DFT results

Crystal; Space group; Case; Theory; Result
La2Si3Y2; P-6m2; at a pressure of 3 GPa; DFT-PBE; electronic density of states near the Fermi level (within about 0.2 eV) 0.980 states/eV per atom
MoP; P-6m2; -1.2% biaxial strain in the (0001) plane; AM05; "electronic density of states near the Fermi level (within about 0.2 eV) 0.362 states/eV per atom; mean Fermi velocity ⟨v_F⟩ 6.595 10⁵ m/s"
Cu3Al2; C2/m; +0.5% biaxial strain in the (001) plane; RPBE; "electronic density of states near the Fermi level (within about 0.2 eV) 0.209 states/eV per atom; energy difference ΔE with respect to the unstrained lattice 0.222 meV/atom; average in-plane stress (σ_xx + σ_yy)/2 (tensile > 0) 0.499 GPa"
Al2PSb; P4/mmm; -; DFT-PBEsol; "electronic density of states near the Fermi level (within about 0.2 eV) 0.476 states/eV per atom; mean Fermi velocity ⟨v_F⟩ 6.151 10⁵ m/s"